First-principles data

When Bi2Ga2AlN5 (I-4m2) is calculated with PET-OMAD-S (machine-learned potential) (remark: without LO-TO splitting), the maximum zone-center phonon frequency (no LO-TO splitting) is 582 cm-1.